We ran r2SCAN+SOC on the tetragonal SnPt$_2$ (1 0 0) surface (I4/mmm, no. 139) (3.9-Å-thick slab) and found that its D(E) averaged from about 0.2 eV below to about 0.2 eV above E$_F$ is 0.449 states/eV per atom. When a (110) film of CaYS2 (about 11 Å thick ({100} on the underlying cubic axes), with Cd for the outermost Ca) is calculated with r²SCAN, the calculated band gap E$_g$ is 0.00 eV. We ran GGA-PBEsol on trigonal CuMnLi$_{14}$O$_9$ (P3, no. 143) and found that its D(E) averaged from about 0.4 eV below to about 0.4 eV above E$_F$ is 0.398 states/eV per atom and its maximum atom-resolved spin moment is 3.271 μB. When a barium-for-potassium substitution (Ba$_{K}$) in cubic RhKCs$_2$Cl$_6$ (Fm$\bar{3}$m, no. 225) (1/4 substitution) is calculated with LDA, the total magnetic moment per cell is 0.997 μB and the maximum atom-resolved spin moment is 0.208 μB.